Simulation summary

YNiGe2 (R-3m) by PBEsol -> elastic-constant Debye temperature T_D 346.7 K
tetragonal MgTl2SiTe4 (I-42m) by PBEsol -> elastic-constant Debye temperature T_D 146.9 K
orthorhombic ordered Al0.8Ga0.2As (Imm2) by GFN1-xTB (tight binding) -> elastic-constant Debye temperature T_D 309.5 K
cubic KLaSi2O6 (Fm-3m) by BEEF-vdW -> elastic-constant Debye temperature T_D 761.9 K
trigonal Ti2S (P-3m1) by PBEsol -> elastic-constant Debye temperature T_D 457.6 K
monoclinic GaAl4BAs6 (Cm) by PET-MAD-S 1.6 (machine-learned potential) -> elastic-constant Debye temperature T_D 398.9 K
tetragonal MoRuRhSi (I4/mmm) by PET-OMat-S (machine-learned potential) -> elastic-constant Debye temperature T_D 514.8 K
LaBr2Cl (Cmcm) by HSE06 -> elastic-constant Debye temperature T_D 121.4 K
trigonal CaAg2Se2 (P-3m1) by r2SCAN -> elastic-constant Debye temperature T_D 236.7 K
orthorhombic TaSi2C3 (Imm2) by HSE06 -> elastic-constant Debye temperature T_D 575.8 K
orthorhombic B3P2Sb (Imm2) by PET-OMAD-S (machine-learned potential) -> elastic-constant Debye temperature T_D 667.1 K
trigonal MgCd3Zn2S6 (P3m1) by PBEsol -> elastic-constant Debye temperature T_D 261.5 K
rhombohedral NaLiSn2Cl6 (R3) by r2SCAN -> elastic-constant Debye temperature T_D 143.5 K
hexagonal K2HfH6 (P-62m) by BLYP -> elastic-constant Debye temperature T_D 341.8 K
orthorhombic NbWMo2Si8 (Pmmm) by PBEsol -> elastic-constant Debye temperature T_D 673.7 K
tetragonal Cd2SnSiN4 (I-4) by r2SCAN -> elastic-constant Debye temperature T_D 451.1 K
orthorhombic ordered Cs0.75Rb0.25Cl (Cmmm) by PBEsol -> elastic-constant Debye temperature T_D 142.3 K
monoclinic Au2HgSnSeTe3 (Cm) by PBEsol -> elastic-constant Debye temperature T_D 138.6 K
orthorhombic Zn4SSe2Te (Amm2) by Stillinger-Weber (force field) -> elastic-constant Debye temperature T_D 300.7 K
rhombohedral BSiPN4 (R3) by PBEsol+D3 -> elastic-constant Debye temperature T_D 822.5 K
monoclinic Ca2ReNi2 (C2/m) by PET-OMat-S (machine-learned potential) -> elastic-constant Debye temperature T_D 304.5 K
orthorhombic Ga3AlAsBi3 (Pmm2) by PBEsol -> elastic-constant Debye temperature T_D 205.1 K
tetragonal ordered Sc0.2Ga0.8N (I-4m2) by PBEsol -> elastic-constant Debye temperature T_D 537.4 K
orthorhombic VNb2TaC4 (Pmm2) by PBEsol -> elastic-constant Debye temperature T_D 721.9 K